Simulation summary

compound  case  theory  remark  result
missing As atom near the interface of Al2O3 on In0.5Ga0.5As(001) terminated by cations  2.0 Å from interface 1 into the In0.5Ga0.5As, whose upper (001) face is cation-terminated and abuts Al2O3  TASK  one site in one model; one charge is only metastable; includes a wider rearrangement of the stack; the same calculation in HSE06 missed its lab check  transition level above valence band of In0.5Ga0.5As (+3/+1) -0.74 eV; transition level above valence band of In0.5Ga0.5As (+2/+1) -1.32 eV; transition level above valence band of In0.5Ga0.5As (-1/-2) 1.99 eV; transition level above valence band of In0.5Ga0.5As (-1/-3) 1.62 eV; transition level above valence band of In0.5Ga0.5As (-2/-3) 1.24 eV
near-interface Ga vacancy in a pseudomorphic In0.5Ga0.5As/InP(001) heterostructure  2.3 Å from interface 1 on the In0.5Ga0.5As side, site with 4 As neighbors  HSE06  one site in one model; one charge is only metastable; the defect moves or rebonds away from this site; not converged with the cell's size; this method missed its lab check  transition level above valence band of In0.5Ga0.5As (+3/+1) -0.19 eV; transition level below conduction band of In0.5Ga0.5As (+3/+1) 0.70 eV; transition level above valence band of InP (+3/+1) 0.28 eV; transition level below conduction band of InP (+3/+1) 1.04 eV; transition level above valence band of In0.5Ga0.5As (+2/+1) -0.54 eV; transition level below conduction band of In0.5Ga0.5As (+2/+1) 1.06 eV